Relaxed structures from a DFT study of these cases:
- an O vacancy with added H near the interface of amorphous HfO2 on amorphous SiO2
- an O vacancy near the interface of amorphous HfO2 on amorphous SiO2

They can include metastable forms and reference structures, such as a clean host or a free molecule. Learned potentials proposed many of the starting structures, and made any amorphous part.

A periodic cell (HHf40O149Si35, charge +1), relaxed in r2SCAN:
225
Lattice="11 0 0 0 11 0 0 0 24.3671" pbc="T T T"
O 7.095 3.687 0.143
Hf 8.005 7.37 0.145
Si 8.045 2.361 0.184
Hf 3.299 10.808 0.166
O 0.737 8.788 0.535
O 1.21 3.278 0.567
Hf 4.295 7.651 0.841
O 7.062 1.238 0.887
O 9.357 2.778 1.079
Hf 10.598 4.638 1.127
O 1.649 0.303 1.246
O 6.212 8.078 1.18
O 8.998 8.707 1.397
Hf 10.834 10.447 1.44
O 8.726 5.841 1.471
Hf 7.27 10.1 1.469
O 3.997 0.92 1.818
O 3.438 9.303 1.832
O 9.004 0.132 2.049
Hf 2.241 2.121 2.069
O 0.668 5.865 2.27
O 3.468 6.731 2.447
O 4.165 3.395 2.505
Hf 5.662 1.969 2.675
O 0.17 1.361 2.917
O 5.843 10.816 2.905
O 7.393 3.008 2.959
O 0.205 9.112 3.002
Hf 9.252 1.887 3.128
O 9.83 4.13 3.214
Hf 7.917 4.969 3.189
Hf 1.643 7.62 3.219
O 7.535 9.142 3.31
O 1.516 3.448 3.414
Hf 9.328 8.28 3.411
Hf 3.743 10.462 3.464
O 6.002 5.509 3.613
Hf 4.032 5.111 3.655
O 2.567 1.012 3.901
Hf 0.402 4.974 4.332
O 8.356 6.658 4.321
O 8.184 0.611 4.398
O 10.93 7.086 4.406
O 2.775 8.765 4.441
O 5.379 1.704 4.609
O 2.212 5.977 4.574
Hf 6.685 10.119 4.85
Hf 1.15 1.967 5
O 10.028 2.334 5.174
O 4.695 10.188 5.196
O 3.917 3.89 5.305
O 9.302 9.082 5.318
O 7.658 4.411 5.433
O 6.174 8.181 5.452
O 4.504 6.298 5.551
O 0.312 0.157 5.69
Hf 6.573 6.227 5.684
O 1.31 3.87 5.824
O 10.203 5.28 6.036
Hf 9.228 0.321 6.093
Hf 4.147 8.376 6.11
Hf 9.868 7.294 6.221
Hf 4.495 2.208 6.328
O 2.47 1.633 6.609
Hf 9.089 3.613 6.567
Hf 2.796 5.147 6.574
O 7.329 10.63 6.711
O 8.085 6.773 7.054
O 0.505 8.031 7.131
O 8.419 1.818 7.17
Hf 0.862 10.073 7.233
O 2.812 9.708 7.331
O 4.921 0.564 7.528
O 3.214 7.01 7.461
O 5.967 2.881 7.587
O 9.848 10.306 7.788
O 3.47 3.682 7.93
O 5.115 8.758 7.873
O 0.065 3.024 8.035
O 1.301 5.493 8.02
O 5.871 5.754 8.055
Hf 6.805 0.966 8.232
Hf 1.886 2.231 8.496
O 8.848 4.223 8.502
O 0.956 0.439 8.706
Hf 1.711 7.4 8.786
Hf 7.837 6.027 8.947
Hf 4.053 10.333 8.931
Hf 5.162 3.991 9.232
Hf 10.877 4.616 9.232
O 9.846 6.494 9.226
Hf 4.937 7.356 9.284
O 3.383 1.276 9.517
O 0.471 8.922 9.611
O 6.128 10.439 9.588
O 8.495 1.106 9.658
O 3.223 8.479 9.655
O 6.97 7.605 9.756
Hf 10.155 10.8 9.758
O 3.841 5.774 9.926
O 6.027 2.192 10.05
O 6.915 4.624 10.185
O 1.451 3.52 10.31
Hf 8.041 2.911 10.549
O 1.112 6.243 10.477
O 9.115 9.263 10.673
O 9.905 3.7 10.916
Hf 10.445 7.646 10.881
O 4.04 3.619 11.011
Hf 7.091 9.328 10.962
O 10.922 0.905 11.173
O 5.167 8.303 11.257
O 3.912 10.566 11.261
Hf 4.252 1.652 11.399
Hf 2.642 5.057 11.418
O 8.929 6.634 11.801
Hf 0.338 2.63 11.916
Si 4.2 9.257 12.158
O 7.353 10.842 12.162
O 7.932 2.402 12.413
O 2.5 1.897 12.487
O 0.382 7.708 12.603
O 5.494 1.561 12.914
O 2.951 8.585 12.945
Si 7.056 1.169 13.014
O 1.015 4.355 13.014
O 3.47 5.87 13.026
O 7.231 8.145 12.995
Si 8.366 6.973 13.251
O 5.186 9.688 13.408
O 1.678 10.674 13.654
Si 1.843 1.25 13.848
O 0.404 1.947 13.844
O 7.726 5.693 14.002
Si 0.033 7.473 14.148
Si 6.134 8.619 14.147
Si 2.2 9.276 14.207
O 9.426 7.682 14.264
Si 4.275 6.014 14.402
O 7.512 0.886 14.542
Si 0.314 4.48 14.509
O 5.322 7.271 14.476
O 9.71 4.059 14.556
O 5.042 4.594 14.636
O 0.404 6.061 14.803
O 0.964 8.537 14.935
O 2.822 1.41 15.145
Si 8.383 4.776 15.174
O 6.97 9.354 15.329
O 3.254 9.487 15.453
Si 7.536 10.842 15.741
O 1.021 3.797 15.818
O 7.212 3.819 15.807
O 3.382 6.214 15.775
Si 5.599 3.912 15.989
O 4.945 2.446 16.265
O 8.879 5.746 16.364
O 8.994 10.865 16.443
Si 3.54 1.758 16.525
O 0.102 1.459 16.78
O 6.534 0.397 16.884
Si 2.797 9.989 16.906
H 1.552 10.73 16.925
Si 0.888 2.845 17.116
Si 4.102 6.108 17.23
O 4.002 0.207 17.308
O 5.002 4.747 17.264
O 5.199 7.275 17.37
Si 9.819 0.769 17.505
O 2.454 2.447 17.497
Si 8.807 6.043 17.936
O 2.908 8.909 18.038
Si 5.601 10.843 18.026
O 8.974 2.002 18.175
O 7.663 7.151 18.215
O 0.089 3.518 18.374
O 10.17 6.721 18.448
O 5.993 9.345 18.406
O 3.07 6.34 18.47
Si 6.209 7.733 18.529
O 8.634 4.609 18.687
O 10.33 10.792 18.694
Si 9.565 3.31 18.971
Si 2.656 7.768 19.161
O 5.66 0.667 19.383
O 1.152 7.796 19.635
Si 10.627 7.358 19.854
O 5.872 7.226 20.026
Si 9.695 10.307 20.11
O 8.125 10.737 20.106
O 9.79 8.7 20.22
O 3.564 8.274 20.398
Si 6.804 0.561 20.552
O 9.531 3.039 20.58
O 7.124 2.092 20.852
O 10.474 6.25 21.031
Si 4.745 7.478 21.171
O 10.508 0.032 21.299
Si 8.283 2.912 21.618
O 4.055 6.108 21.652
O 6.156 10.81 21.812
O 7.675 4.351 22.02
O 5.41 8.359 22.366
O 0.858 1.917 22.6
Si 10.623 6.596 22.624
O 0.973 7.55 22.599
Si 0.25 0.396 22.687
O 2.523 4.11 22.734
O 5.133 4.118 22.881
Si 3.83 5.087 22.906
O 1.557 10.329 22.872
O 8.568 2.107 23.012
Si 6.11 9.706 22.977
O 9.339 7.418 23.095
Si 6.63 4.604 23.248
Si 1.907 2.804 23.481
Si 1.506 8.751 23.511
O 10.758 5.343 23.654
O 6.684 6.137 23.663
O 7.504 9.388 23.737
O 3.114 8.713 23.792
O 10.35 0.123 23.967
O 3.065 1.787 23.984
O 3.787 5.983 24.236
O 5.245 10.311 24.216

A periodic cell (HHf40O149Si35, net moment 1 μB), relaxed in r2SCAN:
225
Lattice="11 0 0 0 11 0 0 0 24.3671" pbc="T T T"
O 7.043 3.67 0.074
Si 7.99 2.344 0.179
Hf 8.046 7.325 0.18
Hf 3.312 10.791 0.193
O 0.764 8.767 0.531
O 1.255 3.244 0.563
O 7.02 1.226 0.905
Hf 4.312 7.632 0.892
O 9.319 2.759 1.048
Hf 10.596 4.599 1.15
O 1.634 0.313 1.216
O 6.239 8.002 1.208
O 8.738 5.773 1.442
O 9.019 8.695 1.408
Hf 10.834 10.421 1.396
Hf 7.267 10.069 1.488
O 3.986 0.907 1.831
O 3.431 9.291 1.851
O 9.014 0.127 2.009
Hf 2.246 2.119 2.099
O 0.648 5.875 2.247
O 4.18 3.378 2.512
O 3.454 6.707 2.46
Hf 5.66 1.951 2.688
O 0.176 1.42 2.911
O 7.381 3.01 2.937
O 5.824 10.793 2.915
O 0.221 9.153 3.001
Hf 9.242 1.884 3.116
O 9.836 4.088 3.224
Hf 7.935 4.959 3.213
Hf 1.631 7.6 3.23
O 7.532 9.139 3.31
O 1.576 3.491 3.41
Hf 9.358 8.328 3.44
Hf 3.717 10.447 3.496
O 6.001 5.508 3.599
Hf 4.036 5.093 3.674
O 2.546 1.001 3.913
Hf 0.42 5.008 4.305
O 8.357 6.678 4.335
O 8.165 0.606 4.369
O 10.925 7.113 4.404
O 2.778 8.764 4.458
O 5.38 1.698 4.626
O 2.244 5.983 4.606
Hf 6.671 10.125 4.85
Hf 1.11 2.007 4.981
O 9.979 2.289 5.187
O 4.681 10.196 5.222
O 3.906 3.889 5.32
O 9.266 9.123 5.346
O 7.655 4.408 5.425
O 6.169 8.201 5.449
Hf 6.592 6.244 5.644
O 4.531 6.3 5.566
O 0.296 0.163 5.675
O 1.302 3.862 5.847
O 10.186 5.277 6.03
Hf 9.209 0.334 6.08
Hf 4.148 8.367 6.115
Hf 9.85 7.294 6.197
Hf 4.471 2.21 6.331
O 2.452 1.631 6.6
Hf 9.092 3.615 6.563
Hf 2.755 5.163 6.567
O 7.298 10.654 6.708
O 8.066 6.771 7.063
O 0.47 8.05 7.136
O 8.393 1.828 7.177
Hf 0.84 10.091 7.218
O 3.166 7.03 7.437
O 2.787 9.709 7.354
O 4.899 0.57 7.54
O 5.94 2.893 7.594
O 9.825 10.324 7.779
O 3.443 3.69 7.943
O 5.099 8.749 7.894
O 0.019 3.042 8.032
O 1.267 5.517 8.053
O 5.831 5.773 8.113
Hf 6.787 0.979 8.225
Hf 1.854 2.255 8.459
O 8.816 4.239 8.495
O 0.919 0.462 8.693
Hf 1.696 7.427 8.782
Hf 7.807 6.028 8.944
Hf 4.025 10.341 8.929
Hf 5.131 4.017 9.223
Hf 10.838 4.634 9.236
O 9.791 6.49 9.321
Hf 4.931 7.373 9.329
O 3.335 1.278 9.507
O 0.451 8.944 9.612
O 6.11 10.446 9.595
O 8.459 1.106 9.668
O 3.213 8.487 9.678
Hf 10.133 10.802 9.739
O 6.966 7.599 9.822
O 3.806 5.796 9.918
O 5.985 2.201 10.054
O 6.897 4.625 10.203
O 1.418 3.549 10.287
O 1.1 6.297 10.519
Hf 8.002 2.915 10.556
O 9.096 9.269 10.673
O 9.868 3.696 10.909
Hf 10.46 7.681 10.922
O 4.014 3.646 11.013
Hf 7.088 9.365 10.963
O 10.883 0.893 11.171
O 5.163 8.331 11.313
O 3.898 10.587 11.271
Hf 4.221 1.676 11.364
Hf 2.611 5.076 11.412
Hf 0.312 2.623 11.875
O 9.058 6.644 11.986
Si 4.213 9.313 12.197
O 7.349 10.877 12.188
O 2.427 1.886 12.398
O 7.863 2.44 12.43
O 0.398 7.971 12.629
O 5.434 1.571 12.912
Si 6.998 1.2 13.024
O 1.055 4.362 12.965
O 3.488 5.944 12.98
O 7.302 8.221 13.005
O 2.986 8.688 13.054
Si 8.454 7.099 13.38
O 5.23 9.762 13.423
O 0.354 1.973 13.804
Si 1.845 1.396 13.853
O 1.821 10.805 13.955
Si 6.183 8.681 14.129
O 7.75 5.918 14.23
Si 0.1 7.619 14.162
O 9.655 4.143 14.277
Si 4.305 6.091 14.342
Si 0.259 4.549 14.4
O 5.361 7.34 14.447
O 9.501 7.858 14.376
Si 2.311 9.357 14.365
O 7.423 0.947 14.579
O 5.055 4.67 14.607
O 0.414 6.13 14.657
O 2.818 1.933 15.019
O 1.083 8.569 15.037
Si 8.443 4.784 15.156
O 7.025 9.385 15.329
O 3.439 9.5 15.565
O 3.417 6.358 15.709
Si 7.61 10.87 15.726
O 0.758 3.876 15.793
O 7.229 3.878 15.781
Si 5.619 4.016 15.974
O 4.962 2.577 16.328
O 9.116 10.922 16.324
O 9.21 5.432 16.424
Si 3.456 2.037 16.48
O 0.288 1.433 16.872
O 6.657 0.289 16.995
Si 0.871 2.961 17.108
Si 3.428 10.01 17.062
O 3.469 0.58 17.222
O 5.071 4.962 17.206
Si 4.106 6.272 17.171
O 2.47 2.911 17.417
Si 9.961 0.7 17.477
O 5.133 7.507 17.496
H 4.85 9.716 17.647
Si 8.894 5.777 17.955
O 7.52 6.592 18
O 2.547 9.151 18.049
O 9.082 1.878 18.193
Si 6.138 10.415 18.198
O 2.979 6.486 18.321
O 0.098 3.514 18.433
O 10.092 6.668 18.537
O 6.885 9.05 18.527
Si 6.364 7.503 18.559
O 10.337 10.633 18.638
O 8.659 4.423 18.798
Si 9.625 3.161 19.047
Si 2.59 7.876 19.089
O 5.791 0.264 19.484
O 1.148 7.746 19.712
Si 10.619 7.301 19.92
O 5.922 7.064 20.045
Si 9.797 10.254 20.128
O 3.682 8.329 20.199
O 9.79 8.649 20.28
O 8.269 10.773 20.291
O 9.589 2.862 20.644
Si 6.893 0.517 20.677
O 7.106 2.095 20.78
O 10.486 6.192 21.087
Si 4.751 7.491 21.106
O 10.736 10.976 21.215
Si 8.283 2.845 21.618
O 3.943 6.216 21.654
O 7.752 4.317 21.986
O 6.251 10.918 22.004
O 5.433 8.436 22.235
O 0.926 1.895 22.593
O 1.022 7.514 22.608
Si 0.352 0.364 22.661
O 2.567 4.109 22.746
O 5.175 4.199 22.709
Si 10.672 6.556 22.674
Si 3.85 5.123 22.877
O 1.651 10.297 22.891
O 8.485 2.018 23.007
Si 6.134 9.682 23.023
Si 6.666 4.62 23.172
O 9.411 7.401 23.156
Si 1.97 2.785 23.487
Si 1.559 8.712 23.524
O 6.753 6.154 23.565
O 10.816 5.29 23.668
O 3.16 8.658 23.809
O 7.52 9.325 23.761
O 10.388 0.067 23.887
O 3.137 1.753 23.938
O 3.883 5.96 24.243
O 5.26 10.21 24.289

A periodic cell (HHf40O149Si35, net moment 1 μB), relaxed in r2SCAN:
225
Lattice="11 0 0 0 11 0 0 0 24.3671" pbc="T T T"
O 7.094 3.659 0.126
Si 8.056 2.341 0.18
Hf 8.022 7.342 0.163
Hf 3.313 10.821 0.153
O 0.727 8.799 0.506
O 1.263 3.25 0.554
Hf 4.292 7.657 0.842
O 7.083 1.212 0.881
O 9.37 2.754 1.066
Hf 10.602 4.623 1.126
O 1.647 0.336 1.204
O 6.215 8.064 1.175
O 8.751 5.789 1.423
O 8.996 8.686 1.402
Hf 10.855 10.447 1.422
Hf 7.282 10.083 1.475
O 3.997 0.934 1.796
O 3.443 9.308 1.818
O 9.033 0.114 2.061
Hf 2.255 2.134 2.096
O 0.665 5.876 2.238
O 3.472 6.726 2.44
O 4.192 3.392 2.506
Hf 5.674 1.964 2.677
O 0.195 1.411 2.925
O 7.402 3.007 2.931
O 5.835 10.813 2.897
O 0.231 9.14 2.998
Hf 9.26 1.889 3.131
O 9.85 4.101 3.217
Hf 7.948 4.961 3.188
Hf 1.643 7.595 3.227
O 7.537 9.153 3.315
O 1.586 3.493 3.411
Hf 9.36 8.334 3.437
Hf 3.734 10.453 3.467
O 6.015 5.519 3.575
Hf 4.051 5.112 3.661
O 2.571 1.009 3.903
Hf 0.429 5.006 4.302
O 8.363 6.68 4.322
O 8.174 0.622 4.392
O 10.932 7.106 4.403
O 2.795 8.771 4.438
O 5.401 1.709 4.615
O 2.256 5.987 4.598
Hf 6.681 10.144 4.847
Hf 1.133 2.006 4.984
O 9.999 2.302 5.193
O 4.689 10.206 5.201
O 3.933 3.895 5.312
O 7.654 4.404 5.41
O 6.183 8.216 5.448
O 9.289 9.116 5.353
O 4.545 6.312 5.547
Hf 6.61 6.256 5.614
O 0.314 0.169 5.68
O 1.322 3.865 5.841
O 10.194 5.266 6.023
Hf 9.226 0.332 6.092
Hf 4.161 8.378 6.103
Hf 9.865 7.286 6.201
Hf 4.497 2.216 6.327
O 2.477 1.632 6.601
Hf 9.079 3.62 6.553
Hf 2.783 5.158 6.561
O 7.318 10.647 6.715
O 8.074 6.745 7.053
O 0.492 8.045 7.136
O 8.412 1.825 7.185
Hf 0.863 10.087 7.213
O 2.811 9.709 7.33
O 4.917 0.572 7.536
O 3.207 7.02 7.453
O 5.964 2.886 7.601
O 9.856 10.33 7.793
O 3.467 3.688 7.943
O 5.114 8.762 7.881
O 1.291 5.503 8.033
O 0.064 3.02 8.057
O 5.84 5.751 8.123
Hf 6.806 0.969 8.232
Hf 1.891 2.238 8.469
O 8.846 4.224 8.5
O 0.973 0.433 8.706
Hf 1.706 7.411 8.779
Hf 7.82 6.015 8.946
Hf 4.04 10.339 8.924
Hf 5.153 3.999 9.236
Hf 10.871 4.622 9.234
O 9.824 6.489 9.26
Hf 4.935 7.362 9.289
O 3.377 1.285 9.523
O 0.462 8.923 9.632
O 6.123 10.44 9.594
O 8.49 1.094 9.671
O 3.216 8.487 9.66
O 6.971 7.605 9.769
Hf 10.169 10.793 9.757
O 3.818 5.792 9.943
O 6.018 2.19 10.066
O 6.921 4.611 10.203
O 1.449 3.536 10.324
O 1.102 6.256 10.486
Hf 8.04 2.903 10.551
O 9.112 9.268 10.683
O 9.899 3.7 10.924
Hf 10.439 7.643 10.889
O 4.036 3.631 11.027
Hf 7.09 9.334 10.953
O 10.923 0.908 11.177
O 5.166 8.31 11.272
O 3.906 10.575 11.269
Hf 4.254 1.662 11.39
Hf 2.63 5.069 11.413
O 8.929 6.638 11.834
Hf 0.339 2.636 11.906
Si 4.194 9.266 12.16
O 7.334 10.834 12.182
O 7.925 2.396 12.42
O 2.498 1.895 12.492
O 0.373 7.712 12.622
O 5.481 1.567 12.927
O 2.94 8.592 12.944
Si 7.042 1.17 13.018
O 0.999 4.36 13.023
O 3.452 5.875 13.04
O 7.222 8.15 13.015
Si 8.359 6.984 13.274
O 5.166 9.694 13.425
O 1.652 10.673 13.667
Si 1.832 1.251 13.843
O 0.398 1.955 13.847
O 7.716 5.704 14.026
Si 0.023 7.472 14.163
Si 6.119 8.625 14.154
Si 2.187 9.275 14.206
O 9.418 7.692 14.292
Si 4.262 6.018 14.407
Si 0.3 4.476 14.513
O 5.307 7.277 14.488
O 7.495 0.895 14.552
O 9.697 4.052 14.571
O 5.035 4.6 14.644
O 0.383 6.057 14.819
O 0.964 8.528 14.951
O 2.81 1.403 15.148
Si 8.375 4.776 15.185
O 6.95 9.362 15.343
O 3.245 9.489 15.452
Si 7.522 10.849 15.746
O 1.014 3.797 15.823
O 7.202 3.82 15.82
O 3.373 6.211 15.786
Si 5.589 3.91 15.992
O 4.937 2.442 16.26
O 8.876 5.742 16.377
O 8.986 10.867 16.44
Si 3.533 1.754 16.521
O 0.099 1.455 16.781
O 6.534 0.405 16.901
Si 2.792 9.984 16.906
H 1.544 10.72 16.936
Si 0.884 2.843 17.116
Si 4.097 6.101 17.237
O 3.996 0.205 17.307
O 4.986 4.733 17.273
O 5.206 7.256 17.371
Si 9.813 0.767 17.502
O 2.45 2.444 17.498
Si 8.81 6.044 17.945
O 2.916 8.903 18.037
Si 5.592 10.84 18.031
O 8.973 2.003 18.172
O 7.669 7.156 18.221
O 0.088 3.514 18.376
O 5.982 9.338 18.395
O 3.07 6.338 18.479
O 10.174 6.722 18.452
Si 6.209 7.729 18.529
O 8.635 4.61 18.695
O 10.323 10.784 18.684
Si 9.564 3.308 18.974
Si 2.659 7.769 19.166
O 5.641 0.653 19.395
O 1.153 7.803 19.632
Si 10.631 7.357 19.862
O 5.873 7.223 20.024
Si 9.685 10.303 20.103
O 8.11 10.72 20.076
O 9.79 8.698 20.221
O 3.569 8.276 20.399
Si 6.8 0.547 20.552
O 9.533 3.032 20.579
O 7.131 2.079 20.838
O 10.481 6.243 21.028
Si 4.747 7.472 21.174
O 10.48 0.05 21.285
Si 8.283 2.899 21.616
O 4.055 6.099 21.636
O 6.171 10.795 21.815
O 7.671 4.337 22.01
O 5.417 8.35 22.363
O 0.843 1.915 22.589
Si 10.643 6.57 22.63
O 0.984 7.538 22.588
Si 0.238 0.395 22.675
O 2.53 4.1 22.714
O 1.533 10.317 22.827
O 5.134 4.117 22.873
Si 3.829 5.083 22.898
O 8.569 2.09 23.002
Si 6.125 9.69 22.984
O 9.355 7.382 23.107
Si 6.632 4.593 23.246
Si 1.929 2.78 23.457
Si 1.506 8.755 23.489
O 10.8 5.305 23.631
O 6.691 6.125 23.658
O 7.519 9.368 23.732
O 3.113 8.724 23.776
O 3.106 1.74 23.854
O 10.335 0.116 23.951
O 3.783 5.993 24.217
O 5.258 10.296 24.216

A periodic cell (HHf40O149Si35, net moment 1 μB), relaxed in r2SCAN:
225
Lattice="11 0 0 0 11 0 0 0 24.3671" pbc="T T T"
O 7.072 3.712 0.145
Hf 8.064 7.401 0.142
Si 8.047 2.405 0.229
Hf 3.381 10.767 0.221
O 1.222 3.282 0.572
O 0.906 8.718 0.66
O 7.064 1.274 0.915
Hf 4.385 7.584 0.89
O 9.353 2.828 1.13
Hf 10.628 4.637 1.147
O 6.284 8.099 1.198
O 1.698 0.272 1.295
O 9.073 8.743 1.377
Hf 10.871 10.434 1.432
O 8.756 5.878 1.499
Hf 7.295 10.12 1.451
O 3.565 9.31 1.834
O 4.042 0.912 1.862
O 9.04 0.166 1.984
Hf 2.286 2.12 2.06
O 0.694 5.875 2.274
O 4.182 3.392 2.515
O 3.477 6.733 2.473
Hf 5.686 1.974 2.701
O 0.185 1.364 2.916
O 5.885 10.82 2.918
O 7.409 3.022 2.982
O 0.201 9.149 3.032
Hf 9.268 1.891 3.127
O 9.843 4.148 3.236
Hf 7.929 4.984 3.205
Hf 1.631 7.635 3.19
O 7.564 9.139 3.273
O 1.53 3.457 3.399
Hf 9.343 8.274 3.393
Hf 3.766 10.468 3.48
O 6.003 5.51 3.613
Hf 4.03 5.104 3.667
O 2.586 1.024 3.909
Hf 0.416 4.985 4.335
O 8.362 6.666 4.339
O 8.199 0.592 4.363
O 10.931 7.094 4.388
O 2.778 8.774 4.416
O 5.381 1.706 4.626
O 2.214 5.989 4.58
Hf 6.708 10.086 4.835
Hf 1.147 1.962 4.979
O 10.025 2.317 5.163
O 4.718 10.177 5.198
O 3.903 3.887 5.307
O 9.275 9.085 5.296
O 7.665 4.42 5.435
O 6.168 8.162 5.423
O 4.501 6.286 5.56
O 0.308 0.148 5.678
Hf 6.565 6.214 5.698
O 1.301 3.867 5.816
O 10.202 5.292 6.029
Hf 9.224 0.325 6.073
Hf 4.136 8.366 6.097
Hf 9.84 7.295 6.206
Hf 4.472 2.203 6.332
O 2.448 1.631 6.599
Hf 9.105 3.606 6.567
Hf 2.778 5.147 6.577
O 7.32 10.633 6.689
O 8.4 1.818 7.145
O 8.065 6.791 7.059
O 0.482 8.022 7.112
Hf 0.846 10.064 7.226
O 2.799 9.716 7.302
O 3.168 7.017 7.432
O 4.909 0.553 7.509
O 5.944 2.879 7.581
O 9.817 10.286 7.752
O 3.447 3.676 7.921
O 5.099 8.735 7.859
O 0.011 3.033 7.984
O 1.278 5.481 8.023
O 5.85 5.75 8.045
Hf 6.789 0.964 8.211
Hf 1.84 2.235 8.476
O 8.811 4.233 8.471
O 0.898 0.452 8.681
Hf 1.679 7.388 8.78
Hf 7.806 6.019 8.943
Hf 4.041 10.325 8.91
Hf 5.132 3.991 9.224
Hf 10.83 4.608 9.22
O 9.809 6.48 9.229
Hf 4.908 7.348 9.291
O 3.342 1.262 9.465
O 8.446 1.103 9.643
O 3.19 8.475 9.625
O 0.435 8.922 9.571
O 6.108 10.431 9.568
Hf 10.098 10.779 9.723
O 6.942 7.585 9.781
O 3.803 5.769 9.902
O 5.977 2.183 10.036
O 6.888 4.609 10.184
O 1.397 3.512 10.257
O 1.077 6.248 10.485
Hf 7.976 2.883 10.589
O 9.061 9.245 10.638
O 9.846 3.669 10.881
Hf 10.413 7.655 10.874
O 4.001 3.618 10.988
Hf 7.052 9.333 10.975
O 10.844 0.867 11.141
O 5.118 8.292 11.238
O 3.894 10.557 11.209
Hf 4.194 1.642 11.355
Hf 2.594 5.04 11.417
Hf 0.286 2.587 11.879
O 8.983 6.598 11.872
Si 4.164 9.265 12.139
O 7.346 10.856 12.163
O 2.381 1.862 12.321
O 7.838 2.4 12.453
O 0.351 7.887 12.558
O 5.409 1.522 12.879
O 7.244 8.15 12.938
O 2.899 8.664 12.937
Si 6.972 1.147 13.048
O 1.02 4.33 12.952
O 3.451 5.867 12.996
Si 8.396 7.019 13.294
O 5.206 9.686 13.346
Si 1.866 1.399 13.824
O 0.339 1.885 13.764
O 2.007 10.829 13.989
O 7.706 5.825 14.133
Si 0.057 7.599 14.108
Si 6.137 8.605 14.1
O 9.655 4.141 14.298
O 9.449 7.773 14.28
Si 2.322 9.309 14.328
Si 0.254 4.555 14.411
Si 4.289 5.997 14.36
O 5.337 7.248 14.383
O 7.344 0.867 14.596
O 5.048 4.579 14.596
O 0.432 6.137 14.642
O 2.81 2.129 14.892
O 0.983 8.637 14.921
Si 8.401 4.758 15.144
O 7.012 9.289 15.267
O 3.47 9.198 15.457
O 7.222 3.8 15.748
O 3.439 6.249 15.743
O 0.757 3.876 15.789
Si 7.395 10.804 15.793
Si 5.606 3.921 15.972
O 4.91 2.507 16.329
Si 3.398 1.937 16.381
O 9.089 5.503 16.403
O 8.848 10.935 16.513
O 3.294 0.401 16.832
O 0.078 1.471 16.802
O 6.235 0.12 16.862
Si 3.656 9.824 16.944
Si 0.814 2.916 17.084
O 5.139 4.894 17.209
Si 4.168 6.202 17.196
O 2.4 2.735 17.39
Si 9.816 0.739 17.536
O 5.192 7.445 17.468
O 2.636 9.031 17.93
Si 8.898 5.865 17.957
O 7.646 6.84 18.116
O 9.02 1.929 18.329
Si 5.789 10.531 18.307
O 0.085 3.531 18.409
O 3.07 6.407 18.374
O 10.203 6.64 18.491
Si 6.344 7.596 18.61
O 6.608 9.183 18.714
O 10.347 10.697 18.659
O 8.658 4.508 18.803
H 4.391 10.489 18.823
Si 2.664 7.854 19.04
Si 9.624 3.244 19.076
O 6.326 0.684 19.289
O 1.227 7.734 19.698
Si 10.7 7.302 19.871
O 5.91 6.996 20.057
O 3.701 8.317 20.21
O 9.866 8.646 20.237
Si 9.936 10.259 20.165
O 8.514 10.875 20.58
Si 7.099 0.632 20.672
O 9.68 3.018 20.695
O 7.22 2.191 21.021
O 10.552 6.213 21.071
Si 4.765 7.483 21.108
O 0.017 10.865 21.208
Si 8.428 2.968 21.727
O 3.952 6.232 21.72
O 6.245 10.87 21.808
O 7.874 4.434 22.123
O 5.466 8.415 22.252
O 1.011 1.861 22.624
Si 10.681 6.594 22.647
Si 0.478 0.315 22.679
O 5.238 4.21 22.721
O 1.027 7.555 22.659
O 2.609 4.096 22.765
Si 3.894 5.111 22.901
Si 6.167 9.727 22.924
O 1.789 10.285 23.019
O 8.685 2.144 23.115
O 9.401 7.427 23.102
Si 6.702 4.661 23.233
Si 1.988 2.805 23.525
Si 1.641 8.677 23.61
O 10.801 5.348 23.688
O 6.714 6.186 23.683
O 7.54 9.386 23.724
O 3.246 8.587 23.845
O 10.488 10.995 23.884
O 3.126 1.822 24.13
O 5.308 10.337 24.175
O 3.913 5.888 24.307
